crystal	symmetry	system	functional	remark	result
KTlO2	R-3m	(11-20) slab, 6.9 Å thick film	mBEEF	-	theoretical band gap 1.92 eV
Al4NP3	R3m	(11-20) slab, 3.7 Å thick film	HSE06 hybrid DFT	-	electron affinity 3.36 eV
Cu7Al3	C2/m	(100) slab, 6.4 Å thick film	r2SCAN+D4	-	work function 4.46 eV
Hf4CN	I4_1md	(110) slab, 10.7 Å thick film	optB88-vdW	-	density of states within about 0.2 eV of the Fermi level 0.685 states/eV per atom
HfTiS2Se2	Pm	neutral S vacancy (V_S) (next to 1 Hf and 2 Ti), calculated in a cell of 24 atoms	rev-vdW-DF2	-	density of states within about 0.4 eV of the Fermi level 0.425 states/eV per atom
CrNiP	Pnma	-	HSE06 hybrid DFT	not the ground state; doubtful: it includes the strain energy of another functional's geometry	formation energy -0.57 eV per atom
NiCu4	I4/mmm	-	GGA-PBEsol	-	density of states within about 0.2 eV of the Fermi level 0.516 states/eV per atom; shear modulus (Hill average) 64.50 GPa; Young's modulus (Hill average) 172.9 GPa; elastic constant C11 280.9 GPa; elastic constant C12 99.70 GPa; elastic constant C13 161.2 GPa
Mg2MnCl6	C2/m	free-standing 2D crystal, 1 monolayer	r2SCAN meta-GGA	-	mean electron effective mass 1.58 electron masses
MgHf4InN2	P-6m2	-	DFT-LDA	-	density of states within about 0.4 eV of the Fermi level 0.439 states/eV per atom
TlSbTeO6	P312	neutral Xe interstitial (Xe_i), 27 atoms per supercell, pure elements as reference	SevenNet-0 (machine-learned potential)	-	formation energy 3.12 eV
Ta3Nb3Pd2	R32	-	r2SCAN meta-GGA	-	density of states within about 0.4 eV of the Fermi level 1.004 states/eV per atom
MgScCu2	Fm-3m	(110) slab, 4.5 Å thick film	GGA-PBEsol	-	work function 3.63 eV
Zr6IrBiSb	P-6	-	r2SCAN meta-GGA	-	density of states within about 0.4 eV of the Fermi level 0.746 states/eV per atom; energy of mixing from Zr6IrSb2 and Zr6IrBi2 in the P-62m structure -1.207 meV/atom
Ti2NbPt3	Imma	-	r2SCAN meta-GGA	-	net magnetic moment 0.17 μB per atom
Ni3AuInBi	P3m1	Cd-for-In substitution (Cd_In), 1-in-6 replacement	r2SCAN+rVV10	-	density of states within about 0.4 eV of the Fermi level 0.554 states/eV per atom
La2CoAl8	P4/mmm	neutral Al vacancy (V_Al) (site 3 of 3), 33 atoms per supercell, pure elements as reference	r2SCAN meta-GGA	-	formation energy 1.66 eV
CsMgTlTe2	C2/m	(010) slab, 7.0 Å thick film	AM05	doubtful: it includes the strain energy of another functional's geometry	surface energy 0.26 J/m²
PdAg4Sn	C2/m	(010) slab, 4.3 Å thick film	GGA-PBEsol	-	theoretical band gap 0.00 eV
magnesium aluminate spinel	Fd-3m	Ni-for-Mg substitution (Ni_Mg), 1-in-8 replacement	HSE06 hybrid DFT	-	theoretical gap between filled and empty levels 4.544 eV; net spin moment of the cell 2 μB; largest spin moment on one atom 1.765 μB
Sb2OSSe	C2/m	neutral S vacancy (V_S), calculated in a cell of 30 atoms	r2SCAN+D3(BJ)	-	mean outward shift of the defect site's first shell of neighbours -0.196 Å; largest shift of a host atom 0.316 Å
Au2Bi3	P6_3/mmc	-	MACE-MPA-0 (machine-learned potential)	without LO-TO splitting	highest zone-center phonon frequency 99 cm⁻¹
SrPtCuAs2	P4/nmm	(100) surface, 8.7 Å film	r2SCAN meta-GGA	-	theoretical band gap 0.00 eV
Au3Sn2Bi2	C2/m	(110) slab, 4.0 Å thick film	HSE06 hybrid DFT	-	theoretical band gap 0.00 eV
MnCoAlB2	Amm2	-	GGA-PBEsol	-	formation energy -0.46 eV per atom
BaCaAg2Zn2	P-3m1	-	r2SCAN meta-GGA	-	formation energy -0.27 eV per atom
TiPt7	I4/mmm	(100) slab, 9.7 Å thick film	HSE06 hybrid DFT	-	theoretical band gap 0.00 eV
MgV2O4	Imma	Sb-for-Mg substitution (Sb_Mg), 1-in-4 replacement	BEEF-vdW	-	density of states within about 0.4 eV of the Fermi level 0.385 states/eV per atom; spin polarisation near the Fermi level 98.48 %; net spin moment of the cell 17 μB; largest spin moment on one atom 2.136 μB
Ga3AlSiO8	Cm	P-for-O substitution (P_O) (site 6 of 8), 1-in-16 replacement	vdW-DF-cx	-	theoretical gap between filled and empty levels 0.239 eV
Sr3MnSnO7	I4mm	-	GGA-PBEsol	not the ground state	net magnetic moment 0.25 μB per atom
AlNbO4 (aluminum niobate)	P2/c	neutral Al vacancy (V_Al), calculated in a cell of 48 atoms	HSE06 hybrid DFT	-	theoretical widest gap near the Fermi level 3.112 eV; theoretical gap between filled and empty levels 0.220 eV; net spin moment of the cell 3 μB; largest spin moment on one atom 0.710 μB
SrYPb6	Fm-3m	Ga-for-Pb substitution (Ga_Pb), 1-in-24 replacement	r2SCAN meta-GGA	-	substitution energy 0.29 eV
rutile-type palladium(II) fluoride	-	(001) slab, 8.7 Å thick film	r2SCAN meta-GGA	-	density of states within about 0.2 eV of the Fermi level 0.722 states/eV per atom